Formula	System	Method	Remark	Position of the 0/-2 level above the valence-band top of orthorhombic HfO2 [eV]	(0/-2) charge transition level relative to the o-HfO2 CBM, measured downward [eV]	Et − Ev (0/-2), a-SiO2 [eV]	(0/-2) charge transition level below the CBM of amorphous SiO2 [eV]
vacant O site near the interface of orthorhombic-phase HfO2(100) on amorphous SiO2	5.7 Å from interface 1 in a-SiO2, coordinated by 2 Si	hybrid DFT (HSE06)	one site in one model; includes a wider rearrangement of the stack; not converged with the cell's size; this method missed its lab check	5.26	0.77	5.74	1.74